Simulation summary

With MACE-MPA-0 (machine-learned potential), we obtain for a Br_Cl center in a sheet of zirconium nitride chloride (1 in every 8 substituted) a substitution energy of 0.4 eV.

Calculations on a Ga_Sn center (site 1 of 2) in Sn2Si3C2Ge3 (P1, #1) (1 in every 6 substituted) with DFT (PBE) yield a substitution energy of -0.7 eV.

With DFT (PBEsol), we obtain for a N_O center (site 2 of 5) in La5YO9 (R3, #146) (1 in every 18 substituted) (remark: doubtful: it includes the strain energy of another functional's geometry) a substitution energy of 5.4 eV.

Calculations on Sb substituting for Ge (site 5 of 5) in Ge5Si7 (R3) (1 in 10) with AM05 yield a substitution energy of 0.9 eV.

Calculations on a Te_Cl center (site 2 of 2) in K4Na4AsPCl2 (Pm, #6) (1 in every 4 substituted) with PET-OMAD-S (machine-learned potential) yield a substitution energy of 1.0 eV.

With r²SCAN+rVV10, we obtain for Pb substituting for In in InScO3 (R3c) (1 in 8) a substitution energy of 2.7 eV.

With SevenNet-0 (machine-learned potential), we obtain for S substituting for F in Ca3PbF8 (Pm-3m) (1 in 16) a substitution energy of 5.6 eV.

With DFT (PBE), we obtain for an In_Sn center in Au5Sn (R32, #155) (1 in every 4 substituted) (remark: doubtful: it includes the strain energy of another functional's geometry) a substitution energy of -0.1 eV.

With SevenNet-l3i5 (machine-learned potential), we obtain for Te substituting for P in hexagonal Na3P (P63/mmc) (1 in 6) a substitution energy of -1.4 eV.

With DFT (r2SCAN), we obtain for a P_Ge center (site 1 of 3) in Ge3Si (P-6m2, #187) (1 in every 24 substituted) a substitution energy of 0.4 eV.

With rev-vdW-DF2, we obtain for an Ir_Ru center (next to 1 Ge, 6 Ru and 6 Si) in Ru4GeSi3 (R3, #146) (1 in every 16 substituted) (remark: doubtful: it includes the strain energy of another functional's geometry) a substitution energy of 0.2 eV.

With DFT (PBE), we obtain for a B_C center (site 2 of 2) in Hf2ZrC3 (Immm, #71) (1 in every 15 substituted) a substitution energy of 1.2 eV.

Calculations on a Ga_Co center (6-fold site) in nonacobalt octasulfide (I4/mmm, #139) (1 in every 18 substituted) with DFT-LDA (remark: doubtful: it includes the strain energy of another functional's geometry) yield a substitution energy of 2.1 eV.

Calculations on an As_Si center (10-fold site) in RuPdSi4 (R-3m, #166) (1 in every 16 substituted) with PET-MAD-S 1.6 (machine-learned potential) yield a substitution energy of 0.5 eV.

Calculations on a S_Cl center (site 3 of 3) in Cs5RbCl6 (P-3m1, #164) (1 in every 18 substituted) with MACE-MPA-0 (machine-learned potential) yield a substitution energy of 2.7 eV.

With SevenNet-l3i5 (machine-learned potential), we obtain for a W_Mn center in MnFe2Al (I4/mmm, #139) (1 in every 8 substituted) a substitution energy of -0.2 eV.

Calculations on I substituting for Se (site 6 of 7) in Ta2W2Se7Te (P1) (1 in 14) with DFT-LDA (remark: doubtful: it includes the strain energy of another functional's geometry) yield a substitution energy of 0.0 eV.

With SevenNet-0 (machine-learned potential), we obtain for an In_Al center in B2 ScAl (1 in every 16 substituted) a substitution energy of 0.1 eV.

With DFT (PBE), we obtain for an Y_Sr center in SrNb3O6 (R3m, #160) (1 in every 7 substituted) (remark: doubtful: it includes the strain energy of another functional's geometry) a substitution energy of -0.5 eV.

Calculations on an Y_Cd center in CdZnO2 (P3m1, #156) (1 in every 9 substituted) with DFT (PBE) (remark: doubtful: it includes the strain energy of another functional's geometry) yield a substitution energy of -5.6 eV.

With DFT-LDA, we obtain for a Cd_Na center in NaIO2F2 (Cmcm, #63) (1 in every 4 substituted) (remark: doubtful: it includes the strain energy of another functional's geometry) a substitution energy of 2.4 eV.

Calculations on an Au_Pd center in palladium silicide (I4/mmm, #139) (doped at 1 in 16, biaxially strained by +1.5% in the (001) plane) with MS2 (remark: doubtful: it includes the strain energy of another functional's geometry) yield a substitution energy of 1.1 eV.

With optB86b-vdW, we obtain for P substituting for Se in MoSSe (P-6m2) (1 in 8) (remark: doubtful: it includes the strain energy of another functional's geometry) a substitution energy of 1.3 eV.

With DFT (PBEsol), we obtain for an In_Si center (site 2 of 2) in SnSi2Ge3 (P3m1, #156) (1 in every 8 substituted) a substitution energy of 0.3 eV.